hydroxylated hexagonal La2O3(0001), with 10.0 OH per nm², reaction O-H* + Ti(NMe2)4 → O-Ti(NMe2)3* + HNMe2 (first ligand exchange), 1.20 nm² cell / r2SCAN+rVV10 / zero-point correction to the activation barrier (from the adsorbed state) -0.12 eV / zero-point correction to the transition-state energy (relative to the separated reactants) -0.06 eV / zero-point correction to the adsorption energy before reaction 0.05 eV / zero-point correction to the reaction energy (from the separated reactants to the separated products) 0.05 eV